Computed values

Compound & Symmetry & Case & Theory & Remark & Result \\
\hline
V2N & P-31m & Pt(N), most favorable crystallographically distinct site & r²SCAN & not checked against measurements & dissolution energy of Pt with bulk Pt and N2 as reference states 6.42 eV \\
Ti2CN & I41/amd & Pd(Ti), ordered alloy & RPBE on r2SCAN geometries & not checked against measurements & defect formation energy of dissolved Pd, chemical potentials fixed by bulk Pd and bulk Ti 5.80 eV \\
NiSi2 & Fm-3m & Y(Ni) & r²SCAN & not checked against measurements & defect formation energy of dissolved Y, chemical potentials fixed by bulk Y and bulk Ni 5.03 eV \\
TiSi2 & Cmcm & B trapped at a vacancy of Si, the lowest of the inequivalent Si sites, B next to 2 Si and 6 Ti, including the vacancy's formation, B taken from B2H6 with release of H2, removed Si referred to the pure element & r2SCAN+rVV10 on rescaled r2SCAN geometries & not checked against measurements & solution energy without ZPE correction 0.38 eV; ZPE-corrected solution energy (ZPE from r2SCAN) 0.02 eV \\